First-principles data

| crystal | case | functional | remark | result |
|---|---|---|---|---|
| GaAlAs2 (P-4m2) with Cd on 6.25% of the Al sites (6.8×10²⁰ cm⁻³) | ordered alloy, periodic array of neutral dopants, at the undoped r2SCAN lattice, no spin-orbit coupling | DFT (r2SCAN) | the same calculation in HSE06 missed its lab check | increase in the optical gap ΔE_g,opt (undoped host, rigid bands, equal hole density) 0.266 eV; rigid-band optical mass of the undoped host at the same hole density 0.484 m₀; bare plasma frequency ω_p of the pristine host under rigid-band p-type doping to the same carrier density 1.40 eV |
| InN (P63mc) with Ge on 2.78% of the In sites (8.9×10²⁰ cm⁻³) | periodic array of neutral dopants, at the undoped r2SCAN lattice, no spin-orbit coupling | DFT (r2SCAN) | the same calculation in HSE06 missed its lab check | rigid-band blue shift of the absorption edge of the undoped host at the same electron density 1.741 eV; rigid-band conductivity effective mass of the pure host at the same free-electron density 0.426 m₀; unscreened ħω_p (undoped host, rigid bands, same electron concentration) 1.70 eV |
| ZnTe (F-43m) at 6.25% Cl occupancy of the Te site (1.1×10²¹ Cl atoms per cm³) | periodic impurity array (q = 0), undoped r2SCAN+rVV10 latt. params., w/o SOC | LAK on r2SCAN geometries | the same calculation in HSE06 missed its lab check | rigid-band blue shift of the absorption edge of the undoped host at the same electron density 0.635 eV; rigid-band conductivity effective mass of the pure host at the same free-electron density 0.290 m₀; unscreened ħω_p (undoped host, rigid bands, same electron concentration) 2.30 eV |
| F-43m GaSb containing 5.5×10²⁰ cm⁻³ of Ge_Sb defects (3.12% of Sb sites) | periodic impurity array (q = 0), undoped r2SCAN+rVV10 latt. params., w/o SOC | DFT (r2SCAN) | the same calculation in HSE06 missed its lab check | blue shift of the absorption edge 0.451 eV; free-hole optical mass m_opt 0.321 m₀; unscreened free-carrier plasma energy 1.54 eV |
| F-43m ZnSe containing 6.9×10²⁰ cm⁻³ of P_Se defects (3.12% of Se sites) | periodically repeated neutral dopants, lattice constants fixed at the undoped r2SCAN values, no SOC | HSE06 on r2SCAN geometries | this method missed its lab check | increase in the optical gap ΔE_g,opt (undoped host, rigid bands, equal hole density) 0.279 eV; rigid-band optical mass of the undoped host at the same hole density 0.672 m₀; bare plasma frequency ω_p of the pristine host under rigid-band p-type doping to the same carrier density 1.19 eV |
| InN (P63mc) with Sn on 6.25% of the In sites (2.0×10²¹ cm⁻³) | periodic array of neutral dopants, at the undoped r2SCAN lattice, no spin-orbit coupling | TASK on r2SCAN geometries | the same calculation in HSE06 missed its lab check | rigid-band blue shift of the absorption edge of the undoped host at the same electron density 2.334 eV; rigid-band conductivity effective mass of the pure host at the same free-electron density 0.525 m₀; unscreened ħω_p (undoped host, rigid bands, same electron concentration) 2.30 eV |
| F-43m ZnSe containing 3.4×10²⁰ cm⁻³ of Na_Zn defects (1.56% of Zn sites) | periodically repeated neutral dopants, lattice constants fixed at the undoped r2SCAN values, no SOC | LAK on r2SCAN geometries | the same calculation in HSE06 missed its lab check | increase in the optical gap ΔE_g,opt (undoped host, rigid bands, equal hole density) 0.178 eV; rigid-band optical mass of the undoped host at the same hole density 0.702 m₀; bare plasma frequency ω_p of the pristine host under rigid-band p-type doping to the same carrier density 0.821 eV |
| F-43m CdTe containing 2.3×10²⁰ cm⁻³ of I_Te defects (1.56% of Te sites) | periodic impurity array (q = 0), undoped r2SCAN+rVV10 latt. params., w/o SOC | DFT (r2SCAN) | the same calculation in HSE06 missed its lab check | rigid-band blue shift of the absorption edge of the undoped host at the same electron density 0.850 eV; rigid-band conductivity effective mass of the pure host at the same free-electron density 0.275 m₀; unscreened ħω_p (undoped host, rigid bands, same electron concentration) 1.06 eV |
| V-doped Ge (Fd-3m, 3.4×10²⁰ cm⁻³, 0.781 at.% substitutional V) | periodic dopants in the neutral charge state, undoped r2SCAN lattice vectors, spin-orbit effects omitted, bottom of the conduction band taken at L | LAK on r2SCAN geometries | the same calculation in HSE06 missed its lab check | blue shift of the absorption edge 0.391 eV; free-hole optical mass m_opt 0.322 m₀; unscreened free-carrier plasma energy 1.21 eV |
| F-43m InSb containing 4.5×10²⁰ cm⁻³ of Zn_In defects (3.12% of In sites) | periodic impurity array (q = 0), undoped r2SCAN+rVV10 latt. params., w/o SOC | DFT (r2SCAN) | the same calculation in HSE06 missed its lab check | increase in the optical gap ΔE_g,opt (undoped host, rigid bands, equal hole density) 0.404 eV; rigid-band optical mass of the undoped host at the same hole density 0.375 m₀; bare plasma frequency ω_p of the pristine host under rigid-band p-type doping to the same carrier density 1.29 eV |